DFT results

Ni on Ti's site in tetragonal SrTiO3 in I4/mcm (charge -2, spin 1, about C4h symmetry, nucleus: Ni with 6 O at 2.04 Å, part of the defect and with the most spin) was studied in DD-PBE0 on HSE06 geometries (remark: not checked against measurements; some of the distortion may be the host's own), where its ⁶¹Ni quadrupole coupling constant equals -0.01 MHz.